Computed values

C$_{6}$H$_{4}$N$_{6}$ (space group P2$_{1}$/c)
functional: r2SCAN + spin-orbit coupling
magnitude of the valence-band spin splitting: 0.00 meV
valence-band spin-splitting constant: 0.00 eV Å
conduction band spin-splitting energy: 0.00 meV
conduction-band spin-splitting coefficient α: 0.00 eV Å